Computed values

formula  system  functional  remark  result
CH2CH on N/Ti-terminated TiN(100)  -  optB88-vdW//rev-vdW-DF2  the same calculation in rev-vdW-DF2 missed its lab check  formation energy (reference species: CH4(g), H2(g)) 2.54 eV
3C-SiC  vacancy–O complex (V_Si–O_C), 3C polytype, charge -1, spin 1/2, about Cs symmetry, nucleus: Si with 4 C at 1.88 to 1.89 Å, 4.63 Å from the atom with the most spin, mean of 2 alike  HSE06  the isotropic part lacks core polarization  weakest principal silicon-29 hyperfine coupling -4.13 MHz; median-magnitude eigenvalue of A(²⁹Si) -4.35 MHz; ²⁹Si principal hyperfine coupling constant of largest magnitude -7.56 MHz
wurtzite GaN  antisite N on the Ga sublattice, charge +1, C3v symmetry, local vibrational mode: the 3rd highest of 5, mostly of atoms other than the defect's N, in a phonon gap  r2SCAN  -  mode kinetic energy fraction on N at 1.48 Å from the defect's N 0.32; mode kinetic energy fraction on N at 1.49 Å from the defect's N 0.32; mode kinetic energy fraction on N at 1.51 Å from the defect's N 0.31
the reaction CH3NH* → CH2NH* + H* on Ru(10-15)  -  rev-vdW-DF2  this method missed its lab check  reaction barrier measured from the adsorbed reactant 0.52 eV
clean NiAl(110)  Co atom (bonded to 7 C, and to Al of the surface) of intact adsorbed CoCp(CO)2, at a coverage of 1.08/nm²  r²SCAN+rVV10  -  smallest bonded Co–C distance 1.89 Å; longest Co-C bond distance 2.16 Å; cobalt–aluminum bond distance to the surface 2.48 Å; vertical position with respect to the top non-H surface atom prior to adsorption 2.1 Å
Sb-substituted SnO2 (P42/mnm, 3.12% of the Sn sublattice, dopant concentration 8.6×10²⁰ cm⁻³)  periodically repeated neutral dopants, lattice constants fixed at the undoped r2SCAN values, no SOC  r2SCAN  the same calculation in HSE06 missed its lab check  Drude effective mass in the c direction of the dopant-free host with the same number of electrons in rigid bands 0.332 m0; rigid-band optical mass m*_opt perpendicular to c of the undoped crystal at matched electron density 0.405 m0
amorphous InGaZnO4 of low density (4.75 g/cm³)  O atom (bonded to 2 In and 2 Zn; 3.76 Å from the defect) at interstitial H (charge -1; as H on metal; nearest metals In at 1.9 Å, Zn at 1.9 Å, In at 2.3 Å, Ga at 3.1 Å and In at 3.3 Å)  HSE06 on r²SCAN geometries  such values missed their lab check; a learned potential made the glass; usually not the lowest form at this charge; includes a lasting rearrangement of the glass; the sign means little, as η is near 1  ¹⁷O quadrupolar coupling constant C_Q -3.21 MHz
A-type La2O3  substitutional Zn impurity at the La site, total magnetic moment 0 μB for q = -1 and 1 μB for q = -2  HISS  one charge is never the lowest (negative U); one vibration describes it poorly; from an extrapolated curve; such barriers missed their lab check, and real ones can be far lower  ΔE_b for electron capture, q = -1 (classical, from potential energy curves along the configuration coordinate) 0.31 eV; non-radiative electron-capture barrier by Marcus theory, starting from charge state -1 0.27 eV